Computed values

Crystal  Case  Theory  Remark  Core-level Mg 2p3/2 binding-energy shift (relative to the substrate's own line) [eV]
bare MgO(100)  surface Mg atom (bonded to 5 O, and to Cl of the adsorbate; 0.2 Å above the adsorbate-free surface's top heavy atom) beside reacted HCl (split into Cl (on Mg) and H (on O)), coverage 0.71 per nm²  HSE06 ΔSCF on r2SCAN+rVV10 geometries  its lab check passed, but had no case like this; other products may be lower  0.75